Simulation summary

compound  symmetry  functional  result
CuHg2O6Te  C2/m, monoclinic  r2SCAN+U  sizes of spin moments (with spin-orbit coupling, Cu) 0.70 μB
Au2GeNiO4  P2/m, monoclinic  r2SCAN+U  sizes of spin moments (with spin-orbit coupling, Ni) 1.68 μB
LiPuSe3Sr  P21/m, monoclinic  r2SCAN+rVV10  sizes of spin moments (with spin-orbit coupling, Pu) 4.62 μB; net spin moment (with spin-orbit coupling) 4.84 μB per formula unit
Ca2CrWO6  P-1  r2SCAN+U  sizes of spin moments (with spin-orbit coupling, Cr) 2.34 μB; sizes of spin moments (with spin-orbit coupling, W) 0.40 μB
AmBa2Cu2NbO8  P4/mmm, tetragonal  r²SCAN  sizes of spin moments (with spin-orbit coupling, Cu) 0.41 μB; sizes of spin moments (with spin-orbit coupling, Am) 5.17 μB
Co3InSn5  C2/m, monoclinic  r²SCAN  sizes of spin moments (with spin-orbit coupling, Co) 0.85 μB; net spin moment (with spin-orbit coupling) 2.04 μB per formula unit
CuF6Pu  P-1, triclinic  r2SCAN+U  sizes of spin moments (with spin-orbit coupling, Cu) 0.79 μB; sizes of spin moments (with spin-orbit coupling, Pu) 3.32 μB
GeKPuS3  P21/m, monoclinic  r2SCAN+rVV10  sizes of spin moments (with spin-orbit coupling, Pu) 4.51 μB; net spin moment (with spin-orbit coupling) 4.84 μB per formula unit
I6KNa2Pu  R3, rhombohedral  r2SCAN+rVV10  sizes of spin moments (with spin-orbit coupling, Pu) 4.76 μB; net spin moment (with spin-orbit coupling) 4.87 μB per formula unit
LaNiO6RaRu  I-4, tetragonal  r2SCAN+U  sizes of spin moments (with spin-orbit coupling, Ni) 1.70 μB; sizes of spin moments (with spin-orbit coupling, Ru) 1.52 μB; sizes of spin moments (with spin-orbit coupling, O) 0.14 μB
CrGeTe4  Imma  r2SCAN+rVV10  sizes of spin moments (with spin-orbit coupling, Cr) 2.89 μB; sizes of spin moments (with spin-orbit coupling, Te) 0.13 μB; net spin moment (with spin-orbit coupling) 2.31 μB per formula unit
Fe4Ni15Pt  P4/mmm, tetragonal  r²SCAN  sizes of spin moments (with spin-orbit coupling, Fe) 3.15 μB; sizes of spin moments (with spin-orbit coupling, Ni) 0.77 μB; sizes of spin moments (with spin-orbit coupling, Pt) 0.22 μB; net spin moment (with spin-orbit coupling) 22.93 μB per formula unit
I6O18PaRb2  R-3, rhombohedral  r²SCAN  sizes of spin moments (with spin-orbit coupling, Pa) 0.73 μB; net spin moment (with spin-orbit coupling) 0.92 μB per formula unit
TaFePd6  P4/mmm  r²SCAN  sizes of spin moments (with spin-orbit coupling, Fe) 3.58 μB
Cl6CrKPb  P312, trigonal  r2SCAN+U+rVV10  sizes of spin moments (with spin-orbit coupling, Cr) 2.74 μB
AuIrF6  P-1  r2SCAN+rVV10  sizes of spin moments (with spin-orbit coupling, Au) 0.47 μB; net spin moment (with spin-orbit coupling) 1.73 μB per formula unit
CoI6V  C2/m, monoclinic  r2SCAN+U+rVV10  sizes of spin moments (with spin-orbit coupling, Co) 2.56 μB; sizes of spin moments (with spin-orbit coupling, V) 1.98 μB; net spin moment (with spin-orbit coupling) 4.68 μB per formula unit
BaO6PuRh  P-31c, trigonal  r2SCAN+U  sizes of spin moments (with spin-orbit coupling, Pu) 1.34 μB
N6Pa2Rb3U  C2/m, monoclinic  r²SCAN  sizes of spin moments (with spin-orbit coupling, U) 0.83 μB; net spin moment (with spin-orbit coupling) 0.92 μB per formula unit
TlPuO2(CO3)  P63/mmc  r²SCAN  sizes of spin moments (with spin-orbit coupling, Pu) 2.34 μB
Ca3Co4Sn4  I-43m, cubic  r²SCAN  sizes of spin moments (with spin-orbit coupling, Co) 1.18 μB
HfPu3Rb4Se8  R-3m, rhombohedral  r2SCAN+rVV10  sizes of spin moments (with spin-orbit coupling, Pu) 4.80 μB; net spin moment (with spin-orbit coupling) 15.54 μB per formula unit
Na3Ca2PuO6  C2/m  r2SCAN+U  sizes of spin moments (with spin-orbit coupling, Pu) 2.60 μB; net spin moment (with spin-orbit coupling) 2.84 μB per formula unit
La3SbAs  Pnma  r2SCAN+rVV10  sizes of spin moments (with spin-orbit coupling, La) 0.12 μB
BiNiO6Pu  P-31c, trigonal  r2SCAN+U  sizes of spin moments (with spin-orbit coupling, Ni) 1.67 μB; sizes of spin moments (with spin-orbit coupling, Pu) 1.10 μB
Am2AlH7  C2/c  r²SCAN  sizes of spin moments (with spin-orbit coupling, Am) 5.76 μB; net spin moment (with spin-orbit coupling) 13.70 μB per formula unit
BaCoO5Te  C2/c, monoclinic  r2SCAN+U  sizes of spin moments (with spin-orbit coupling, Co) 2.50 μB
AgNiTe2  R-3m, rhombohedral  r²SCAN  sizes of spin moments (with spin-orbit coupling, Ni) 0.46 μB; net spin moment (with spin-orbit coupling) 0.51 μB per formula unit
Br8KPu2Sn  P2/m, monoclinic  r2SCAN+rVV10  sizes of spin moments (with spin-orbit coupling, Pu) 5.02 μB; net spin moment (with spin-orbit coupling) 10.72 μB per formula unit
AuGe2LaMn  I-4m2, tetragonal  r²SCAN  sizes of spin moments (with spin-orbit coupling, Mn) 3.92 μB; net spin moment (with spin-orbit coupling) 4.15 μB per formula unit
Cs2PuF6  P-3m1  r²SCAN  sizes of spin moments (with spin-orbit coupling, Pu) 3.34 μB; net spin moment (with spin-orbit coupling) 3.83 μB per formula unit
TaV8Zr3  R3m, rhombohedral  r²SCAN  sizes of spin moments (with spin-orbit coupling, Ta) 0.15 μB; net spin moment (with spin-orbit coupling) 2.54 μB per formula unit